InGaZnO₄ (amorphous, quench rate = 270 K/ps), In atom (neighbours O at 2.07, 2.10, 2.15 and 2.29 Å; nearest metal Zn at 3.16 Å; 2.15 Å from the defect) with the most spin in its sphere at an O vacancy (charge +1; the missing O was bonded to 2 In and 1 Zn; nearest metals Zn at 1.9 Å, In at 2.2 Å, In at 2.5 Å, Zn at 2.8 Å and Zn at 3.1 Å); DFT (r2SCAN) (remark: a learned potential made the glass; this form is never the stable one in HSE06); net s spin on the atom (in its PAW sphere) 0.097 electrons; net p spin on the atom (in its PAW sphere) 0.066 electrons; net d spin on the atom (in its PAW sphere) 0.006 electrons